crystal	symmetry	case	functional	remark	result	lab value
La4Te2Se2HF3	Cm, No. 8	-	r2SCAN	-	V/N 23 Å³/atom	-
CaCd4Se4Te	Cm, No. 8	-	PBEsol	-	heat of formation -0.7 eV/atom	-
MgPd5	Cmmm, No. 65	-	r2SCAN	-	maximum first-shell Pd–neighbour separation r_max 2.800 Å	-
CsLiMgTe2	I-4m2, No. 119	-	PET-MAD-S 1.6+D3(BJ) (machine-learned potential)	-	softest optical mode frequency at q = 0 (negative if unstable) 53.15 1/cm	-
K2NiF4-type Rb2ZnF4	-	-	HSE06	-	mass per unit volume 4.324 g/cm3; average nearest-neighbour interatomic distance 2.278 Å; a 4.172 Å; cell parameter along the c axis 13.78 Å; ⟨d⟩ from the Zn site to its 6 NNs 2.062 Å	a = 4.104, c = 13.28 Å (K2NiF4 type)
MgHfIrGa	F-43m, No. 216	-	M05	-	theoretical bandgap 2.6 eV	-
FeSi	Pm-3m	+1% biaxial strain in the (110) plane	r2SCAN	doubtful: the average over energy may be far from the value at the Fermi level itself, and can even change the other way	electronic density of states near the Fermi level (within about 0.2 eV) 0.281 states/eV per atom	-
BaAl2S4	Cccm, No. 66	-	PET-MAD-S 1.6+D3(BJ) (machine-learned potential)	-	softest optical mode frequency at q = 0 (negative if unstable) 44.69 1/cm; average lattice thermal conductivity at 300 K 4.550 W/m·K; direction-averaged lattice contribution to the thermal conductivity at 300 K with every element isotopically pure 4.607 W/m·K	-